With PBEsol, we obtain for diffusive transport of antimony along the Rh(111)/TiN(111) coincidence interface (TiN terminated by Ti) (domain-matched at 16:13 surface unit cells, 13.9° twist, TiN carrying strains of -0.4% and -0.4%) (remark: the same calculation in r2SCAN missed its lab check; an idealized interface) a migration barrier of the pair of substitutional Sb and a vacancy on Rh sites (along [-101]) of 2.15 eV and a migration barrier of the pair of substitutional Sb and a vacancy on Rh sites (along [1-21]) of 2.15 eV.